Relaxed structures from a DFT study of a Si vacancy near the interface of SiO2 on relaxed Si0.5Ge0.5(001)

They can include metastable forms and reference structures, such as a clean host or a free molecule. Learned potentials proposed many of the starting structures, and made any amorphous part.

A periodic cell (Ge47H4O72Si88, charge -2), relaxed in r2SCAN:
211
Lattice="11.1006 0 0 0 11.1006 0 0.0499 0.6202 30.3851" pbc="T T T"
O 10.542 5.081 0.217
O 3.33 0.144 0.383
O 11.026 0.35 0.364
Ge 6.564 1.216 0.424
Ge 1.711 7.263 0.566
O 5.075 9.37 0.579
Si 4.748 4.899 0.723
Si 6.599 6.487 0.655
Si 9.929 10.303 0.791
Si 9.295 4.289 0.964
Si 0.664 1.618 1.166
Si 5.875 8.461 1.696
Si 8.271 0.371 1.914
Si 2.632 0.487 1.884
Ge 5.682 3.02 1.879
Ge 0.16 8.625 1.923
Si 2.954 5.781 1.96
Si 8.186 5.846 2.23
Ge 9.764 2.312 2.431
Ge 1.44 4.17 3.009
Ge 4.383 7.231 3.225
Si 7.112 9.893 3.221
Ge 4.194 1.675 3.276
Ge 9.815 7.216 3.324
Si 1.595 9.949 3.313
Si 7.026 4.285 3.468
Ge 11.09 0.278 4.441
Si 8.648 3.022 4.547
Ge 5.633 0.148 4.57
Ge 0.18 5.686 4.558
Si 2.985 8.578 4.633
Si 2.842 3.06 4.669
Ge 5.605 5.721 4.729
Si 8.482 8.623 4.704
Ge 7.211 1.536 5.892
Ge 1.494 1.532 5.96
Si 9.878 4.388 6.028
Ge 1.57 7.129 5.976
Ge 7.111 7.143 6.036
Si 9.91 9.961 6.026
Si 4.215 4.348 6.09
Si 4.271 9.937 6.057
Ge 5.756 2.975 7.344
Si 2.876 0.185 7.41
Ge 0.157 2.982 7.403
Si 2.865 5.719 7.445
Si 8.466 5.711 7.417
Ge 0.154 8.541 7.408
Ge 5.685 8.565 7.427
Si 8.486 11.25 7.4
Ge 4.289 1.579 8.773
Ge 9.81 1.589 8.802
Si 1.522 4.346 8.829
Si 7.103 4.345 8.806
Ge 4.241 7.144 8.807
Ge 9.821 7.125 8.814
Si 1.548 9.907 8.827
Si 7.101 9.924 8.808
Si 2.918 2.994 10.182
Si 8.456 2.985 10.206
Ge 0.09 5.675 10.222
Ge 5.649 5.706 10.185
Si 2.889 8.535 10.227
Si 8.427 8.54 10.186
Ge 0.117 11.265 10.217
Ge 5.678 11.269 10.213
Ge 1.551 1.604 11.613
Ge 7.094 1.597 11.624
Si 9.784 4.325 11.629
Si 4.232 4.36 11.596
Ge 1.511 7.087 11.606
Ge 7.05 7.133 11.595
Si 4.261 9.899 11.6
Si 9.772 9.892 11.575
Ge 0.036 8.489 12.944
Ge 5.674 3.059 12.994
Si 2.84 5.653 13.027
Si 8.393 5.693 12.974
Ge 5.617 8.521 13.032
Si 8.444 11.244 13.003
Si 2.915 11.262 12.979
Ge 0.112 3.006 13.051
Si 1.452 9.883 14.238
Ge 4.32 1.595 14.364
Ge 9.777 1.579 14.422
Si 7.008 4.463 14.446
Ge 9.758 7.03 14.391
Ge 4.131 7.103 14.42
Si 7.094 9.862 14.384
Si 1.502 4.333 14.521
Si 8.367 3.034 15.75
Si 2.667 8.513 15.713
Ge 0.13 11.21 15.748
Si 2.861 2.857 15.834
Si 8.419 8.474 15.779
Ge 5.77 11.265 15.778
Ge 5.573 5.839 15.905
Ge 0.094 5.753 15.95
Ge 3.807 10.255 16.824
Si 2.061 0.839 16.944
Si 10.224 9.424 16.966
Si 7.172 1.595 17.141
Si 0.868 7.763 17.115
Si 4.258 4.249 17.154
Ge 9.839 4.148 17.295
Si 6.966 7.314 17.277
H 10.82 3.072 17.78
O 8.397 0.974 18.085
O 7.64 6.173 18.221
O 3.332 5.106 18.267
H 4.001 9.881 18.288
Si 5.495 2.647 18.378
O 6.377 8.402 18.384
O 9.806 9.877 18.511
O 1.882 0.726 18.615
O 4.401 1.503 18.845
O 1.058 7.638 18.783
Si 8.787 5.411 19.057
Si 8.892 11.019 19.201
O 0.899 5.124 19.369
Si 2.939 1.535 19.539
O 2.326 3.009 19.523
Si 2.41 4.589 19.493
O 9.84 6.539 19.591
O 6.042 3.259 19.78
Si 0.341 6.586 19.788
Si 6.526 9.105 19.836
O 7.539 10.36 19.807
O 9.768 0.659 20.366
O 8.059 4.782 20.384
O 5.066 9.615 20.366
Si 6.585 4.301 20.865
O 2.971 5.037 20.929
O 5.531 5.523 20.994
O 7.085 8.086 20.986
O 3.109 1.072 21.067
O 3.797 7.48 21.225
O 0.688 6.831 21.343
Si 4.099 5.943 21.61
Si 4.264 8.969 21.629
Si 10.329 11.374 21.842
O 9.981 9.808 22.025
O 2.958 9.802 22.061
O 0.829 11.509 22.065
O 6.65 3.526 22.272
Si 2.426 11.329 22.258
Si 6.817 8.114 22.592
O 5.369 8.829 22.832
Si 0.343 6.587 22.901
O 9.556 1.15 22.959
O 6.84 6.598 23.134
O 3.975 5.718 23.207
O 10.851 5.128 23.302
O 10.218 7.548 23.275
Si 9.558 8.993 23.348
O 7.945 8.938 23.397
O 2.913 0.703 23.72
Si 6.285 3.134 23.794
O 1.676 6.876 23.769
O 4.878 2.373 23.962
O 7.397 2.068 24.247
Si 8.975 1.791 24.331
Si 3.017 6.238 24.423
O 9.72 3.187 24.581
Si 9.98 4.767 24.635
Si 7.035 5.936 24.606
O 6.277 4.503 24.665
O 10.126 9.673 24.667
Si 3.845 1.46 24.814
O 8.609 5.623 24.76
O 3.813 7.391 25.227
O 2.643 5.018 25.401
O 9.155 0.793 25.582
O 2.893 2.434 25.682
O 6.412 7.01 25.659
O 4.604 11.56 25.849
O 10.847 5.099 25.946
Si 10.052 10.609 25.963
Si 5.013 7.586 26.311
O 0.454 11.105 26.259
Si 3.007 3.846 26.46
O 5.053 9.145 26.752
O 4.496 4.091 27.021
Si 4.35 10.57 27.137
O 9.472 9.764 27.216
O 2.749 10.41 27.271
Si 10.56 5.053 27.539
O 4.712 6.672 27.602
Si 1.313 11.03 27.633
O 2.084 3.818 27.765
O 9.07 5.623 27.804
O 10.696 3.52 28.089
O 6.644 4.873 28.076
Si 5.061 5.16 28.096
O 0.534 6.037 28.246
O 1.346 1.403 28.255
Si 1.027 2.939 28.631
O 0.571 9.981 28.609
O 4.862 11.146 28.568
Si 10.126 9.472 28.686
Si 7.875 5.522 28.89
O 10.143 7.934 29.142
H 7.215 2.341 29.499
O 7.365 6.943 29.513
O 4.428 5 29.562
Si 0.16 6.823 29.635
O 9.321 10.343 29.772
O 8.334 4.53 30.082
O 1.133 3.169 30.224
H 2.668 8.838 30.174
Si 4.856 11.405 30.214

A periodic cell (Ge47H4O72Si88, charge -2), relaxed in r2SCAN:
211
Lattice="11.1006 0 0 0 11.1006 0 0.0499 0.6202 30.3851" pbc="T T T"
O 10.457 5.484 0.05
Ge 1.789 7.344 0.45
O 3.473 11.104 0.436
O 10.934 0.599 0.509
O 5.253 9.244 0.48
Ge 6.609 1.195 0.593
Si 4.659 4.876 0.686
Si 6.608 6.337 0.689
Si 9.51 4.442 0.885
Si 9.961 10.409 0.859
Si 0.947 1.714 1.024
Si 5.827 8.3 1.708
Si 2.7 0.42 1.871
Ge 5.591 3.012 1.929
Si 2.727 5.597 1.863
Ge 0.143 8.592 1.865
Si 8.206 0.173 2.095
Si 8.178 5.689 2.273
Ge 10.963 3.327 2.391
Ge 4.188 7.086 3.117
Ge 4.054 1.735 3.345
Ge 9.855 7.064 3.298
Si 6.99 9.691 3.29
Si 1.547 9.906 3.281
Ge 9.578 1.606 3.449
Si 6.959 4.183 3.542
Ge 0.16 5.186 4.381
Si 2.86 8.449 4.623
Ge 5.49 11.165 4.621
Ge 0.045 0.14 4.676
Si 2.621 3.17 4.746
Ge 5.481 5.654 4.705
Si 8.437 8.442 4.731
Si 8.281 2.872 4.944
Ge 1.444 6.895 5.883
Ge 1.481 1.539 6.091
Si 4.138 4.271 6.146
Si 9.754 4.267 6.107
Ge 7.009 7.021 6.061
Si 4.143 9.804 6.072
Si 9.764 9.835 6.089
Ge 6.913 1.385 6.151
Ge 0.079 8.389 7.385
Ge 5.601 8.473 7.448
Ge 0.041 2.901 7.504
Ge 5.569 2.894 7.505
Si 2.784 5.65 7.47
Si 8.37 5.629 7.471
Si 8.371 11.142 7.499
Si 2.79 11.156 7.474
Ge 4.159 7.063 8.84
Ge 9.718 7.057 8.847
Ge 4.133 1.489 8.88
Ge 9.718 1.483 8.88
Si 1.438 4.287 8.874
Si 7.018 4.253 8.874
Si 1.451 9.774 8.852
Si 6.994 9.817 8.877
Ge 5.57 5.633 10.229
Si 8.341 8.46 10.245
Si 2.795 2.929 10.258
Si 8.381 2.902 10.269
Ge 11.109 5.623 10.257
Si 2.817 8.451 10.267
Ge 0.045 11.159 10.257
Ge 5.589 11.199 10.267
Si 4.156 4.287 11.641
Ge 1.445 7.015 11.649
Ge 6.972 7.052 11.642
Si 4.181 9.827 11.641
Si 9.693 9.817 11.623
Ge 1.454 1.526 11.664
Ge 7.014 1.527 11.677
Si 9.714 4.258 11.668
Ge 5.608 3.002 13.043
Si 8.327 5.625 13.011
Ge 11.081 8.43 12.98
Si 2.854 11.213 13.013
Si 8.379 11.188 13.045
Ge 0.047 2.949 13.093
Si 2.782 5.59 13.069
Ge 5.555 8.461 13.064
Si 1.396 9.841 14.26
Ge 4.261 1.539 14.412
Ge 4.081 7.047 14.449
Ge 9.708 6.964 14.408
Si 7.031 9.803 14.413
Ge 9.714 1.533 14.46
Si 6.947 4.411 14.492
Si 1.456 4.269 14.558
Si 2.631 8.479 15.718
Si 8.325 2.999 15.787
Si 8.387 8.427 15.779
Ge 0.092 11.179 15.773
Ge 5.719 11.208 15.814
Si 2.826 2.822 15.889
Ge 0.058 5.705 15.959
Ge 5.529 5.809 15.95
Ge 3.751 10.212 16.865
Si 2.017 0.809 16.986
Si 10.194 9.377 16.959
Si 0.838 7.724 17.087
Si 7.141 1.541 17.153
Si 4.227 4.227 17.216
Ge 9.812 4.126 17.32
Si 6.95 7.294 17.287
H 10.795 3.058 17.82
O 8.387 0.921 18.071
O 3.296 5.063 18.34
O 7.626 6.175 18.254
H 3.934 9.823 18.327
Si 5.495 2.617 18.402
O 6.382 8.43 18.356
O 9.798 9.822 18.511
O 1.844 0.721 18.658
O 1.063 7.629 18.744
O 4.355 1.514 18.848
Si 8.799 5.425 19.067
Si 8.918 10.993 19.195
O 0.886 5.152 19.498
Si 2.91 1.532 19.57
O 2.267 2.995 19.62
Si 2.383 4.576 19.587
O 9.839 6.566 19.599
O 6.124 3.16 19.799
Si 0.34 6.645 19.805
Si 6.55 9.104 19.82
O 7.58 10.345 19.845
O 9.844 0.661 20.303
O 8.103 4.759 20.387
O 5.103 9.633 20.363
Si 6.639 4.247 20.858
O 5.558 5.45 20.913
O 7.088 8.027 20.925
O 2.98 5.026 21.011
O 3.152 1.041 21.079
O 3.866 7.457 21.144
O 0.692 7.064 21.32
Si 4.172 5.931 21.579
Si 4.306 8.941 21.603
Si 10.388 11.399 21.794
O 9.937 9.865 22.001
O 3.003 9.762 22.068
O 0.887 11.454 22.072
O 6.724 3.511 22.28
Si 2.488 11.293 22.271
Si 6.842 8.031 22.531
O 5.408 8.767 22.802
O 9.665 1.248 22.875
Si 0.505 6.816 22.902
O 6.849 6.516 23.069
O 4.16 5.781 23.189
O 10.987 5.37 23.265
O 7.988 8.803 23.338
Si 9.563 9.099 23.365
O 10.518 7.833 23.486
O 3.019 0.681 23.715
O 1.908 7.019 23.666
Si 6.421 3.107 23.811
O 4.997 2.378 23.98
O 7.503 1.988 24.234
Si 9.113 1.958 24.217
O 9.626 3.463 24.201
Si 3.175 6.31 24.374
Si 10.053 4.96 24.531
Si 7.14 5.964 24.572
O 9.827 9.986 24.646
O 6.522 4.468 24.694
O 8.742 5.888 24.713
Si 3.946 1.46 24.802
O 2.73 5.052 25.264
O 3.927 7.411 25.277
O 9.594 1.248 25.58
O 2.991 2.471 25.619
O 6.505 7.028 25.621
O 10.89 5.051 25.894
Si 10.158 10.876 25.919
O 4.684 11.573 25.866
O 0.658 10.952 26.108
Si 3.123 3.911 26.338
Si 5.145 7.599 26.338
O 5.192 9.16 26.776
O 4.607 4.161 26.913
O 9.484 10.214 27.225
Si 4.477 10.579 27.159
O 2.881 10.389 27.323
Si 10.617 5.11 27.491
Si 1.443 11.063 27.529
O 2.172 3.956 27.615
O 4.906 6.682 27.639
O 9.101 5.603 27.767
O 1.45 1.498 27.974
O 10.824 3.614 28.116
Si 5.161 5.134 28.09
O 0.549 6.193 28.108
O 6.724 4.75 28.167
Si 1.192 3.006 28.471
Si 10.153 9.76 28.639
O 0.614 10.221 28.619
O 5.004 11.176 28.577
Si 7.978 5.431 28.924
O 10.163 8.178 28.868
Si 0.179 7.1 29.428
O 4.444 4.933 29.509
O 7.446 6.832 29.577
H 7.382 2.302 29.727
O 9.368 10.534 29.806
O 1.5 3.105 30.039
O 8.564 4.452 30.082
H 2.692 9.052 30.171
Si 5.001 11.325 30.237

A periodic cell (Ge47H4O72Si88, charge -1, net moment 1 μB), relaxed in r2SCAN:
211
Lattice="11.1006 0 0 0 11.1006 0 0.0499 0.6202 30.3851" pbc="T T T"
O 8.45 4.621 0.34
O 3.617 11.048 0.259
O 10.918 0.628 0.351
Ge 1.91 7.652 0.408
O 5.476 9.342 0.35
Ge 6.695 1.327 0.459
Si 4.602 4.91 0.694
Si 6.399 6.547 0.69
Si 9.961 10.453 0.758
Si 1.065 1.558 0.891
O 11.013 5.545 0.864
Si 2.797 0.298 1.676
Si 5.803 8.509 1.737
Si 8.131 5.51 1.777
Si 2.901 6.029 1.823
Ge 0.147 8.737 1.848
Ge 5.563 3.019 1.851
Si 8.258 0.304 2.002
Si 0.782 5.107 2.251
Ge 0.62 2.862 2.771
Ge 9.552 7.233 2.987
Ge 4.095 1.608 3.195
Ge 4.245 7.342 3.262
Si 6.97 9.911 3.268
Si 1.549 9.997 3.269
Ge 9.674 1.679 3.425
Si 7 4.218 3.353
Ge 11.014 5.888 4.4
Si 2.552 2.909 4.462
Ge 5.505 0.182 4.598
Ge 5.538 5.707 4.601
Si 8.299 8.52 4.59
Ge 11.098 0.124 4.686
Si 2.828 8.628 4.686
Si 8.321 2.994 4.821
Si 4.008 4.291 5.886
Ge 1.396 7.143 5.926
Si 9.76 4.439 5.971
Ge 6.978 7.094 6.012
Si 9.681 9.834 6.026
Ge 1.431 1.533 6.062
Ge 6.928 1.54 6.079
Si 4.163 9.95 6.08
Si 2.74 5.694 7.321
Ge 0.029 3.023 7.379
Ge 5.495 3.023 7.377
Si 8.365 5.715 7.406
Ge 0.015 8.514 7.423
Ge 5.582 8.548 7.409
Si 8.327 11.22 7.413
Si 2.788 0.162 7.474
Ge 4.115 7.107 8.739
Ge 4.143 1.594 8.834
Ge 9.701 1.579 8.768
Si 6.981 4.337 8.778
Si 1.429 4.356 8.793
Ge 9.689 7.115 8.83
Si 1.428 9.882 8.835
Si 6.978 9.897 8.826
Si 2.785 3.01 10.201
Si 8.345 2.979 10.177
Ge 5.547 5.708 10.156
Ge 11.102 5.675 10.204
Si 2.793 8.501 10.201
Si 8.318 8.537 10.203
Ge 0.018 11.274 10.205
Ge 5.574 11.272 10.217
Ge 1.451 1.602 11.621
Ge 7.013 1.594 11.616
Si 9.692 4.308 11.603
Si 4.146 4.36 11.584
Ge 1.431 7.072 11.599
Ge 6.948 7.12 11.592
Si 4.164 9.878 11.584
Si 9.683 9.894 11.565
Ge 11.066 8.493 12.923
Ge 0.032 3.014 13.046
Ge 5.599 3.062 12.98
Si 2.775 5.653 13.02
Si 8.318 5.686 12.954
Ge 5.537 8.523 13.029
Si 2.839 11.256 12.965
Si 8.371 11.251 12.991
Si 1.389 9.871 14.227
Ge 4.263 1.584 14.352
Ge 9.714 1.574 14.411
Si 6.949 4.454 14.437
Ge 9.699 7.028 14.366
Ge 4.071 7.094 14.42
Si 7.036 9.862 14.37
Si 1.452 4.329 14.51
Si 8.324 3.033 15.735
Si 2.614 8.509 15.706
Ge 0.082 11.21 15.732
Si 2.821 2.86 15.825
Si 8.389 8.49 15.756
Ge 5.733 11.268 15.774
Ge 0.056 5.764 15.921
Ge 5.537 5.843 15.901
Ge 3.767 10.25 16.804
Si 2.019 0.837 16.919
Si 10.199 9.428 16.969
Si 7.165 1.588 17.143
Si 4.242 4.239 17.146
Si 0.833 7.753 17.127
Ge 9.822 4.152 17.25
Si 6.954 7.329 17.251
H 10.809 3.075 17.725
O 8.393 0.985 18.095
O 7.665 6.212 18.192
O 3.326 5.074 18.278
O 6.376 8.431 18.347
H 3.954 9.869 18.268
Si 5.482 2.629 18.362
O 9.811 9.897 18.515
O 1.846 0.716 18.588
O 4.372 1.476 18.758
O 1.042 7.603 18.789
Si 8.798 5.412 19.011
Si 8.902 11.038 19.217
O 0.908 5.086 19.384
Si 2.936 1.496 19.501
O 2.327 2.97 19.547
Si 2.417 4.549 19.51
O 9.851 6.504 19.614
O 5.989 3.196 19.799
Si 0.351 6.545 19.811
Si 6.546 9.106 19.811
O 7.559 10.359 19.818
O 8.065 4.719 20.291
O 9.772 0.679 20.39
O 5.097 9.628 20.355
Si 6.617 4.245 20.834
O 3.006 4.992 20.938
O 7.099 8.045 20.926
O 3.172 0.991 21.004
O 5.577 5.478 20.986
O 3.826 7.454 21.077
O 0.722 6.758 21.37
Si 4.139 5.941 21.547
Si 4.285 8.921 21.575
Si 10.383 11.399 21.852
O 10.003 9.844 22.049
O 0.891 11.484 22.015
O 2.987 9.745 22.052
O 6.803 3.479 22.235
Si 2.483 11.285 22.212
Si 6.845 8.049 22.533
O 5.371 8.705 22.785
Si 0.405 6.601 22.948
O 9.718 1.214 23.011
O 6.958 6.54 23.085
O 4.054 5.835 23.156
O 10.23 7.533 23.227
O 7.942 8.919 23.33
Si 9.553 8.971 23.319
O 10.995 5.162 23.503
O 2.984 0.699 23.657
O 5.087 2.221 23.845
Si 6.436 3.09 23.753
O 1.752 6.966 23.783
O 7.612 2.157 24.318
Si 9.179 1.827 24.415
Si 3.111 6.312 24.389
O 6.286 4.47 24.601
Si 7.096 5.878 24.558
Si 3.993 1.405 24.71
O 10.072 9.588 24.685
O 9.97 3.182 24.771
Si 10.09 4.787 24.805
O 8.649 5.522 24.79
O 2.805 5.032 25.312
O 3.898 7.41 25.273
O 9.345 0.783 25.637
O 3.152 2.455 25.593
O 6.498 6.955 25.618
O 4.688 11.459 25.739
Si 10.149 10.525 25.966
O 10.789 5.251 26.187
O 0.614 10.864 26.186
Si 5.139 7.554 26.313
Si 3.193 3.869 26.36
O 5.218 9.11 26.749
O 4.631 4.118 27.072
Si 4.507 10.537 27.073
O 9.569 9.716 27.249
O 2.917 10.362 27.346
O 2.104 3.837 27.526
O 4.895 6.663 27.633
Si 1.438 10.944 27.577
Si 10.528 5.043 27.777
O 1.412 1.37 28.064
O 10.755 3.469 28.148
O 9.035 5.542 28.143
Si 5.115 5.163 28.216
Si 1.162 2.914 28.444
O 5.134 11.207 28.419
O 6.65 4.828 28.622
O 0.483 5.927 28.631
O 0.654 10.002 28.638
Si 10.199 9.506 28.736
Si 7.884 5.693 29.265
O 10.195 7.99 29.313
O 4.211 5.053 29.549
O 7.215 7.166 29.556
H 7.539 2.536 29.678
O 9.387 10.472 29.74
Si 0.306 6.989 29.851
O 1.536 3.116 29.996
H 2.854 9.251 30.06
Si 5.162 11.388 30.056

A periodic cell (Ge47H4O72Si88, charge -1, net moment 1 μB), relaxed in r2SCAN:
211
Lattice="11.1006 0 0 0 11.1006 0 0.0499 0.6202 30.3851" pbc="T T T"
O 3.443 0.16 0.4
Ge 1.721 7.182 0.535
O 10.75 0.798 0.603
Ge 6.655 1.077 0.607
Si 4.847 4.722 0.583
Si 6.662 6.315 0.631
O 5.064 9.233 0.575
Si 9.42 4.249 0.68
Si 9.942 10.482 0.826
Si 1.808 2.962 1.338
Ge 10.605 2.381 1.618
Si 2.841 5.322 1.662
Si 5.684 8.2 1.705
Si 2.777 0.718 1.837
Ge 5.726 2.929 1.935
Ge 0.175 8.657 1.853
Si 8.309 5.631 2.184
Si 8.144 11.086 2.152
Ge 4.1 6.906 3.164
Si 1.574 10.053 3.19
Ge 9.875 7.105 3.284
Si 6.906 9.538 3.332
Ge 4.287 1.604 3.405
Ge 9.507 1.428 3.516
Si 7.035 4.207 3.497
Ge 0.221 5.411 4.48
Si 2.827 8.496 4.563
Si 2.758 2.972 4.689
Ge 5.525 5.605 4.716
Si 8.417 8.382 4.731
Ge 5.601 11.094 4.702
Ge 0.056 11.182 4.708
Si 8.364 2.935 4.913
Ge 1.419 7.018 5.943
Ge 6.994 1.428 6.146
Ge 1.476 1.516 6.09
Si 4.12 4.254 6.112
Si 9.812 4.355 6.101
Ge 7.013 6.993 6.094
Si 4.154 9.776 6.068
Si 9.743 9.801 6.096
Si 2.787 5.676 7.439
Ge 0.061 8.422 7.448
Ge 0.062 2.932 7.483
Ge 5.565 2.889 7.489
Si 8.368 5.602 7.499
Ge 5.601 8.457 7.461
Si 2.794 11.14 7.468
Si 8.396 11.157 7.504
Ge 4.168 7.045 8.847
Ge 4.146 1.472 8.866
Ge 9.753 1.495 8.869
Si 7.006 4.243 8.882
Si 1.46 4.3 8.859
Ge 9.712 7.044 8.865
Si 1.452 9.792 8.876
Si 7.003 9.822 8.865
Si 2.813 2.929 10.24
Ge 5.575 5.626 10.242
Si 8.343 8.465 10.244
Si 8.385 2.892 10.257
Ge 0.022 5.617 10.255
Si 2.822 8.443 10.264
Ge 0.059 11.178 10.275
Ge 5.6 11.191 10.264
Si 4.164 4.278 11.641
Ge 1.448 7.014 11.649
Ge 6.978 7.058 11.641
Si 4.19 9.82 11.634
Si 9.7 9.819 11.62
Ge 1.474 1.537 11.665
Ge 7.025 1.519 11.674
Si 9.719 4.254 11.656
Ge 5.62 2.995 13.038
Si 8.34 5.63 12.999
Ge 11.085 8.431 12.979
Si 2.869 11.209 13.005
Si 8.385 11.179 13.046
Ge 0.049 2.948 13.084
Si 2.788 5.585 13.061
Ge 5.56 8.46 13.065
Si 1.409 9.84 14.253
Ge 4.278 1.525 14.405
Ge 4.087 7.042 14.441
Ge 9.712 6.963 14.409
Si 7.039 9.796 14.418
Ge 9.724 1.525 14.45
Si 1.457 4.267 14.543
Si 6.96 4.415 14.475
Si 2.641 8.476 15.712
Si 8.336 2.998 15.764
Si 8.392 8.42 15.79
Ge 0.105 11.176 15.764
Ge 5.735 11.204 15.821
Si 2.828 2.808 15.858
Ge 5.543 5.81 15.933
Ge 0.067 5.701 15.952
Ge 3.765 10.204 16.865
Si 2.03 0.803 16.98
Si 10.207 9.378 16.955
Si 7.165 1.55 17.148
Si 0.848 7.72 17.084
Si 4.231 4.215 17.163
Ge 9.827 4.106 17.299
Si 6.955 7.287 17.305
H 10.813 3.034 17.781
O 8.434 0.956 18.051
O 7.615 6.124 18.229
O 3.297 5.074 18.262
H 3.949 9.805 18.324
Si 5.492 2.617 18.375
O 6.418 8.406 18.404
O 9.822 9.842 18.501
O 1.858 0.729 18.65
O 1.067 7.617 18.74
O 4.379 1.493 18.834
Si 8.8 5.391 19.043
Si 8.947 11.02 19.18
O 0.892 5.125 19.432
Si 2.405 4.588 19.523
O 9.837 6.545 19.546
Si 2.933 1.534 19.56
O 2.321 3.009 19.583
O 6.074 3.226 19.76
Si 0.334 6.607 19.773
Si 6.587 9.138 19.843
O 7.592 10.394 19.807
O 9.858 0.664 20.313
O 8.114 4.733 20.373
O 5.141 9.682 20.369
Si 6.62 4.289 20.824
O 3.017 5.077 20.926
O 5.601 5.545 20.877
O 7.159 8.129 20.993
O 3.15 1.062 21.077
O 3.885 7.518 21.097
O 0.661 6.96 21.306
Si 4.19 5.993 21.513
Si 4.326 8.987 21.594
Si 10.384 11.392 21.807
O 2.995 9.776 22.033
O 9.983 9.844 22.015
O 0.88 11.493 22.083
O 6.631 3.548 22.244
Si 2.478 11.301 22.258
Si 6.882 8.142 22.596
O 5.411 8.823 22.816
O 9.605 1.199 22.892
Si 0.416 6.707 22.878
O 4.149 5.84 23.12
O 6.92 6.616 23.109
O 10.915 5.255 23.268
O 10.361 7.687 23.392
O 7.999 8.956 23.436
Si 9.61 9.088 23.387
O 3.015 0.638 23.715
O 1.808 6.951 23.655
Si 6.33 3.15 23.774
O 4.916 2.409 23.987
Si 9.012 1.882 24.231
O 7.418 2.037 24.173
Si 3.133 6.295 24.304
O 9.66 3.33 24.366
O 6.415 4.516 24.645
Si 10.028 4.866 24.574
Si 7.113 5.979 24.591
O 10.167 9.87 24.661
Si 3.916 1.432 24.804
O 8.7 5.77 24.791
O 2.763 4.986 25.155
O 3.853 7.413 25.217
O 9.301 1.024 25.562
O 2.915 2.392 25.634
O 6.445 7.04 25.637
O 10.929 5.015 25.9
Si 10.157 10.822 25.946
O 4.685 11.567 25.873
Si 3.104 3.867 26.258
Si 5.046 7.587 26.303
O 0.567 11.278 26.285
O 4.601 4.059 26.831
O 5.064 9.133 26.797
O 9.537 10.028 27.212
Si 4.423 10.589 27.169
O 2.82 10.52 27.349
O 2.153 4.012 27.524
Si 10.683 5.15 27.488
O 4.746 6.62 27.567
O 9.183 5.71 27.734
Si 1.411 11.22 27.67
O 6.77 4.903 27.835
Si 5.174 5.091 27.933
O 0.594 6.284 28.062
O 1.506 1.589 28.313
O 10.886 3.717 28.26
Si 1.292 3.163 28.591
O 4.985 11.125 28.608
Si 7.941 5.531 28.741
Si 10.171 9.732 28.678
O 0.62 10.233 28.679
O 10.163 8.172 29.056
O 4.664 4.769 29.423
O 7.398 6.894 29.471
Si 0.166 7.027 29.453
H 7.491 2.149 29.765
O 9.361 10.592 29.771
O 8.365 4.48 29.905
O 1.794 3.57 30.055
H 2.865 8.676 30.303
Si 4.943 11.316 30.254
O 10.544 5.882 30.355
